Calculated properties

Q: What does r2SCAN meta-GGA give for Zn migration by the interstitial mechanism in α-quartz SiO2 [P3221] (path: the lowest for long-range travel along one line, charge +2) (remark: not checked against measurements)?
A: The lowest principal value of the elastic dipole difference, saddle point minus orientation-averaged ground state (positive = expansive) is -2.4 eV, the intermediate principal component of the activation elastic dipole, saddle point minus orientation-averaged ground state (positive if it expands the crystal) is -1.7 eV and the highest principal value of the activation elastic dipole tensor (saddle point minus orientation-averaged ground state, positive for expansion) is 2.4 eV.

Task: estimate the HSE06 hybrid DFT result for interstitial boron diffusion in 4H-silicon carbide [P6₃mc] (path: the lowest for long-range travel within one plane, charge +1) (remark: not checked against measurements).
Answer: lowest principal value of the elastic dipole difference, saddle point minus orientation-averaged ground state (positive = expansive) 3.5 eV, intermediate principal component of the activation elastic dipole, saddle point minus orientation-averaged ground state (positive if it expands the crystal) 11.2 eV and highest principal value of the activation elastic dipole tensor (saddle point minus orientation-averaged ground state, positive for expansion) 21.1 eV

Task: estimate the r2SCAN meta-GGA result for interstitial calcium diffusion in α-aluminum oxide [R-3c] (path: the lowest for long-range travel, charge +2) (remark: not checked against measurements).
Answer: lowest principal value of the elastic dipole difference, saddle point minus orientation-averaged ground state (positive = expansive) -11.0 eV, intermediate principal component of the activation elastic dipole, saddle point minus orientation-averaged ground state (positive if it expands the crystal) -1.5 eV and highest principal value of the activation elastic dipole tensor (saddle point minus orientation-averaged ground state, positive for expansion) 43.5 eV

Task: estimate the DFT (PBEsol) result for Si migration by the vacancy mechanism in alpha-Ti [P63/mmc] (path: the lowest for long-range travel within one plane, on Ti's site, paired with a vacancy of Ti) (remark: a rival form or path lies close; this method missed its lab check).
Answer: lowest principal value of the elastic dipole difference, saddle point minus orientation-averaged ground state (positive = expansive) -1.7 eV, intermediate principal component of the activation elastic dipole, saddle point minus orientation-averaged ground state (positive if it expands the crystal) -0.8 eV and highest principal value of the activation elastic dipole tensor (saddle point minus orientation-averaged ground state, positive for expansion) 9.1 eV

Task: estimate the HSE06 hybrid DFT result for interstitial lithium diffusion in wurtzite aluminum nitride [P6₃mc] (path: the lowest for long-range travel along one line, charge +1) (remark: not checked against measurements).
Answer: lowest principal value of the elastic dipole difference, saddle point minus orientation-averaged ground state (positive = expansive) -1.5 eV, intermediate principal component of the activation elastic dipole, saddle point minus orientation-averaged ground state (positive if it expands the crystal) 4.5 eV and highest principal value of the activation elastic dipole tensor (saddle point minus orientation-averaged ground state, positive for expansion) 4.5 eV

Task: estimate the HSE06 hybrid DFT result for interstitial gold diffusion in bixbyite indium(III) oxide (path: the lowest for long-range travel, charge +3) (remark: not checked against measurements).
Answer: lowest principal value of the elastic dipole difference, saddle point minus orientation-averaged ground state (positive = expansive) -6.1 eV, intermediate principal component of the activation elastic dipole, saddle point minus orientation-averaged ground state (positive if it expands the crystal) 3.8 eV and highest principal value of the activation elastic dipole tensor (saddle point minus orientation-averaged ground state, positive for expansion) 5.9 eV

Task: estimate the r2SCAN meta-GGA result for Zr migration by the interstitial mechanism in hexagonal La2O3 [P-3m1] (path: the lowest for long-range travel within one plane, charge +4) (remark: not checked against measurements).
Answer: lowest principal value of the elastic dipole difference, saddle point minus orientation-averaged ground state (positive = expansive) -0.5 eV, intermediate principal component of the activation elastic dipole, saddle point minus orientation-averaged ground state (positive if it expands the crystal) 6.2 eV and highest principal value of the activation elastic dipole tensor (saddle point minus orientation-averaged ground state, positive for expansion) 8.6 eV

Q: What does r2SCAN meta-GGA give for He migration by the interstitial mechanism in diamond-cubic Ge [Fd-3m] (path: the lowest for long-range travel, charge 0) (remark: this method missed its lab check)?
A: The lowest principal value of the elastic dipole difference, saddle point minus orientation-averaged ground state (positive = expansive) is -2.2 eV, the intermediate principal component of the activation elastic dipole, saddle point minus orientation-averaged ground state (positive if it expands the crystal) is 2.9 eV and the highest principal value of the activation elastic dipole tensor (saddle point minus orientation-averaged ground state, positive for expansion) is 2.9 eV.

Task: estimate the DFT (PBEsol) result for interstitial sulfur diffusion in HfO₂ (hafnia) [Pca2₁] (path: the lowest for long-range travel along one line, charge -2) (remark: a rival form or path lies close; not checked against measurements).
Answer: lowest principal value of the elastic dipole difference, saddle point minus orientation-averaged ground state (positive = expansive) -9.8 eV, intermediate principal component of the activation elastic dipole, saddle point minus orientation-averaged ground state (positive if it expands the crystal) 0.3 eV and highest principal value of the activation elastic dipole tensor (saddle point minus orientation-averaged ground state, positive for expansion) 7.3 eV

Task: estimate the r2SCAN meta-GGA result for interstitial helium diffusion in B31 nickel monosilicide (path: the lowest for long-range travel along one line) (remark: not checked against measurements).
Answer: lowest principal value of the elastic dipole difference, saddle point minus orientation-averaged ground state (positive = expansive) 2.4 eV, intermediate principal component of the activation elastic dipole, saddle point minus orientation-averaged ground state (positive if it expands the crystal) 3.6 eV and highest principal value of the activation elastic dipole tensor (saddle point minus orientation-averaged ground state, positive for expansion) 6.2 eV

Q: What does r2SCAN meta-GGA give for In migration by the interstitial mechanism in rutile SnO2 [P42/mnm] (path: the lowest for long-range travel along one line, charge +3) (remark: a rival form or path lies close; not checked against measurements)?
A: The lowest principal value of the elastic dipole difference, saddle point minus orientation-averaged ground state (positive = expansive) is -0.9 eV, the intermediate principal component of the activation elastic dipole, saddle point minus orientation-averaged ground state (positive if it expands the crystal) is 0.6 eV and the highest principal value of the activation elastic dipole tensor (saddle point minus orientation-averaged ground state, positive for expansion) is 0.6 eV.

Task: estimate the HSE06 hybrid DFT result for interstitial manganese diffusion in anatase (titania) (path: the lowest for long-range travel, charge +3) (remark: the supercell may bias an open shell's anisotropy; not checked against measurements).
Answer: lowest principal value of the elastic dipole difference, saddle point minus orientation-averaged ground state (positive = expansive) -6.1 eV, intermediate principal component of the activation elastic dipole, saddle point minus orientation-averaged ground state (positive if it expands the crystal) 3.1 eV and highest principal value of the activation elastic dipole tensor (saddle point minus orientation-averaged ground state, positive for expansion) 5.9 eV

Task: estimate the r2SCAN meta-GGA result for the magnesium–vacancy pair moving on the gallium sublattice in monoclinic gallium(III) oxide (path: the lowest for long-range travel along one line, charge -4) (remark: the pair may not be bound; a rival form or path lies close; not checked against measurements).
Answer: lowest principal value of the elastic dipole difference, saddle point minus orientation-averaged ground state (positive = expansive) -10.2 eV, intermediate principal component of the activation elastic dipole, saddle point minus orientation-averaged ground state (positive if it expands the crystal) -0.4 eV and highest principal value of the activation elastic dipole tensor (saddle point minus orientation-averaged ground state, positive for expansion) 2.9 eV

Q: What does DFT (PBEsol) give for interstitial cobalt diffusion in diamond (carbon) (path: the lowest for long-range travel, charge 0) (remark: a rival form or path lies close; the same calculation in r2SCAN missed its lab check)?
A: The lowest principal value of the elastic dipole difference, saddle point minus orientation-averaged ground state (positive = expansive) is -25.0 eV, the intermediate principal component of the activation elastic dipole, saddle point minus orientation-averaged ground state (positive if it expands the crystal) is -2.1 eV and the highest principal value of the activation elastic dipole tensor (saddle point minus orientation-averaged ground state, positive for expansion) is 22.3 eV.

Task: estimate the DFT (PBEsol) result for interstitial zinc diffusion in zinc blende gallium(III) arsenide (path: the lowest for long-range travel, charge +2) (remark: the same calculation in r2SCAN missed its lab check).
Answer: lowest principal value of the elastic dipole difference, saddle point minus orientation-averaged ground state (positive = expansive) -0.6 eV, intermediate principal component of the activation elastic dipole, saddle point minus orientation-averaged ground state (positive if it expands the crystal) 0.6 eV and highest principal value of the activation elastic dipole tensor (saddle point minus orientation-averaged ground state, positive for expansion) 0.6 eV

Q: What does r2SCAN meta-GGA give for interstitial hydrogen diffusion in sinoite (disilicon dinitride oxide) (path: the lowest for long-range travel along one line, charge -1) (remark: a rival form or path lies close; not checked against measurements)?
A: The lowest principal value of the elastic dipole difference, saddle point minus orientation-averaged ground state (positive = expansive) is -7.6 eV, the intermediate principal component of the activation elastic dipole, saddle point minus orientation-averaged ground state (positive if it expands the crystal) is -2.8 eV and the highest principal value of the activation elastic dipole tensor (saddle point minus orientation-averaged ground state, positive for expansion) is -1.2 eV.

Q: What does HSE06 hybrid DFT give for interstitial iron diffusion in beta-silicon nitride [P6₃/m] (path: the lowest for long-range travel along one line, charge 0) (remark: the supercell may bias an open shell's anisotropy; not checked against measurements)?
A: The lowest principal value of the elastic dipole difference, saddle point minus orientation-averaged ground state (positive = expansive) is 0.6 eV, the intermediate principal component of the activation elastic dipole, saddle point minus orientation-averaged ground state (positive if it expands the crystal) is 2.0 eV and the highest principal value of the activation elastic dipole tensor (saddle point minus orientation-averaged ground state, positive for expansion) is 4.5 eV.

Task: estimate the DFT (PBEsol) result for interstitial zinc diffusion in CuAu-type InGaAs₂ (an ordered alloy, path: the lowest for long-range travel within one plane, charge +2) (remark: a rival form or path lies close; not checked against measurements).
Answer: lowest principal value of the elastic dipole difference, saddle point minus orientation-averaged ground state (positive = expansive) -1.9 eV, intermediate principal component of the activation elastic dipole, saddle point minus orientation-averaged ground state (positive if it expands the crystal) -1.7 eV and highest principal value of the activation elastic dipole tensor (saddle point minus orientation-averaged ground state, positive for expansion) -1.2 eV

Q: What does r2SCAN meta-GGA give for interstitial boron diffusion in face-centered cubic gold (path: the lowest for long-range travel) (remark: the same calculation in PBEsol missed its lab check)?
A: The lowest principal value of the elastic dipole difference, saddle point minus orientation-averaged ground state (positive = expansive) is -2.2 eV, the intermediate principal component of the activation elastic dipole, saddle point minus orientation-averaged ground state (positive if it expands the crystal) is 5.6 eV and the highest principal value of the activation elastic dipole tensor (saddle point minus orientation-averaged ground state, positive for expansion) is 5.6 eV.

Q: What does DFT (PBEsol) give for the gallium–vacancy pair moving on the boron sublattice in c-boron nitride (path: the lowest for long-range travel, charge -3) (remark: not checked against measurements)?
A: The lowest principal value of the elastic dipole difference, saddle point minus orientation-averaged ground state (positive = expansive) is -8.0 eV, the intermediate principal component of the activation elastic dipole, saddle point minus orientation-averaged ground state (positive if it expands the crystal) is -4.1 eV and the highest principal value of the activation elastic dipole tensor (saddle point minus orientation-averaged ground state, positive for expansion) is 13.8 eV.

Task: estimate the RPBE result for the oxygen–vacancy pair moving on the carbon sublattice in B1 titanium monocarbide (path: the lowest for long-range travel) (remark: a rival form or path lies close; not checked against measurements).
Answer: lowest principal value of the elastic dipole difference, saddle point minus orientation-averaged ground state (positive = expansive) -3.7 eV, intermediate principal component of the activation elastic dipole, saddle point minus orientation-averaged ground state (positive if it expands the crystal) 4.7 eV and highest principal value of the activation elastic dipole tensor (saddle point minus orientation-averaged ground state, positive for expansion) 23.2 eV

Q: What does DFT (PBEsol) give for interstitial nitrogen diffusion in wurtzite zinc(II) oxide (path: the lowest for long-range travel, charge +1) (remark: a rival form or path lies close; the supercell may bias an open shell's anisotropy; not checked against measurements)?
A: The lowest principal value of the elastic dipole difference, saddle point minus orientation-averaged ground state (positive = expansive) is -5.4 eV, the intermediate principal component of the activation elastic dipole, saddle point minus orientation-averaged ground state (positive if it expands the crystal) is -3.1 eV and the highest principal value of the activation elastic dipole tensor (saddle point minus orientation-averaged ground state, positive for expansion) is -1.9 eV.

Task: estimate the HSE06 hybrid DFT result for Co migration by the interstitial mechanism in wurtzite GaN [P63mc] (path: the lowest for long-range travel within one plane, charge +2) (remark: the supercell may bias an open shell's anisotropy; not checked against measurements).
Answer: lowest principal value of the elastic dipole difference, saddle point minus orientation-averaged ground state (positive = expansive) -0.2 eV, intermediate principal component of the activation elastic dipole, saddle point minus orientation-averaged ground state (positive if it expands the crystal) 5.2 eV and highest principal value of the activation elastic dipole tensor (saddle point minus orientation-averaged ground state, positive for expansion) 11.8 eV

Q: What does DFT (PBEsol) give for N migration by the interstitial mechanism in HfZrO4 [Pc] (an ordered alloy, path: the lowest for long-range travel along one line, charge +3) (remark: a rival form or path lies close; not checked against measurements)?
A: The lowest principal value of the elastic dipole difference, saddle point minus orientation-averaged ground state (positive = expansive) is -12.2 eV, the intermediate principal component of the activation elastic dipole, saddle point minus orientation-averaged ground state (positive if it expands the crystal) is 1.3 eV and the highest principal value of the activation elastic dipole tensor (saddle point minus orientation-averaged ground state, positive for expansion) is 11.2 eV.

Q: What does r2SCAN meta-GGA give for the carbon–vacancy pair moving on the silicon sublattice in diamond cubic silicon [Fd-3m] (path: the lowest for long-range travel, charge -1) (remark: a rival form or path lies close; this method missed its lab check)?
A: The lowest principal value of the elastic dipole difference, saddle point minus orientation-averaged ground state (positive = expansive) is -26.4 eV, the intermediate principal component of the activation elastic dipole, saddle point minus orientation-averaged ground state (positive if it expands the crystal) is 0.1 eV and the highest principal value of the activation elastic dipole tensor (saddle point minus orientation-averaged ground state, positive for expansion) is 13.6 eV.

Task: estimate the DFT (PBEsol) result for interstitial silicon diffusion in zinc blende gallium(III) phosphide [F-43m] (path: the lowest for long-range travel, charge 0) (remark: a rival form or path lies close; not checked against measurements).
Answer: lowest principal value of the elastic dipole difference, saddle point minus orientation-averaged ground state (positive = expansive) -5.5 eV, intermediate principal component of the activation elastic dipole, saddle point minus orientation-averaged ground state (positive if it expands the crystal) -2.1 eV and highest principal value of the activation elastic dipole tensor (saddle point minus orientation-averaged ground state, positive for expansion) 0.2 eV

Task: estimate the DFT (PBEsol) result for interstitial copper diffusion in rock salt magnesia (path: the lowest for long-range travel, charge +1) (remark: not checked against measurements).
Answer: lowest principal value of the elastic dipole difference, saddle point minus orientation-averaged ground state (positive = expansive) -11.1 eV, intermediate principal component of the activation elastic dipole, saddle point minus orientation-averaged ground state (positive if it expands the crystal) 2.5 eV and highest principal value of the activation elastic dipole tensor (saddle point minus orientation-averaged ground state, positive for expansion) 12.1 eV

Q: What does r2SCAN meta-GGA give for the oxygen–vacancy pair moving on the sulfur sublattice in zinc blende ZnS (path: the lowest for long-range travel, charge 0) (remark: a rival form or path lies close; not checked against measurements)?
A: The lowest principal value of the elastic dipole difference, saddle point minus orientation-averaged ground state (positive = expansive) is 14.2 eV, the intermediate principal component of the activation elastic dipole, saddle point minus orientation-averaged ground state (positive if it expands the crystal) is 19.4 eV and the highest principal value of the activation elastic dipole tensor (saddle point minus orientation-averaged ground state, positive for expansion) is 25.7 eV.

Task: estimate the r2SCAN meta-GGA result for the germanium–vacancy pair moving on the iridium sublattice in fcc iridium [Fm-3m] (path: the lowest for long-range travel) (remark: the same calculation in PBEsol missed its lab check).
Answer: lowest principal value of the elastic dipole difference, saddle point minus orientation-averaged ground state (positive = expansive) 0.9 eV, intermediate principal component of the activation elastic dipole, saddle point minus orientation-averaged ground state (positive if it expands the crystal) 3.4 eV and highest principal value of the activation elastic dipole tensor (saddle point minus orientation-averaged ground state, positive for expansion) 15.4 eV

Q: What does HSE06 hybrid DFT give for Na migration by the interstitial mechanism in cubic Y2O3 [Ia-3] (path: the lowest for long-range travel, charge +1) (remark: a rival form or path lies close; not checked against measurements)?
A: The lowest principal value of the elastic dipole difference, saddle point minus orientation-averaged ground state (positive = expansive) is -3.2 eV, the intermediate principal component of the activation elastic dipole, saddle point minus orientation-averaged ground state (positive if it expands the crystal) is 6.5 eV and the highest principal value of the activation elastic dipole tensor (saddle point minus orientation-averaged ground state, positive for expansion) is 7.4 eV.

Task: estimate the r2SCAN meta-GGA result for interstitial arsenic diffusion in InGaZnO₄ (IGZO) [P2/m] (with its cations ordered, path: the lowest for long-range travel along one line, charge +3) (remark: a rival form or path lies close; not checked against measurements).
Answer: lowest principal value of the elastic dipole difference, saddle point minus orientation-averaged ground state (positive = expansive) -4.9 eV, intermediate principal component of the activation elastic dipole, saddle point minus orientation-averaged ground state (positive if it expands the crystal) 2.3 eV and highest principal value of the activation elastic dipole tensor (saddle point minus orientation-averaged ground state, positive for expansion) 8.1 eV

Task: estimate the r2SCAN meta-GGA result for F migration by the vacancy mechanism in HfSiO4 [I41/amd] (path: the lowest for long-range travel, on O's site, paired with a vacancy of O, charge +1) (remark: a rival form or path lies close; not checked against measurements).
Answer: lowest principal value of the elastic dipole difference, saddle point minus orientation-averaged ground state (positive = expansive) -3.1 eV, intermediate principal component of the activation elastic dipole, saddle point minus orientation-averaged ground state (positive if it expands the crystal) -1.7 eV and highest principal value of the activation elastic dipole tensor (saddle point minus orientation-averaged ground state, positive for expansion) 5.0 eV